Q: What does DFT-r2SCAN give for Co2CrAl [Fm-3m]?
A: The atomic volume is 11.4 Å^3/atom.

Task: estimate the r2SCAN+rVV10 result for elpasolite CLYB.
Answer: atomic volume 32.9 Å^3/atom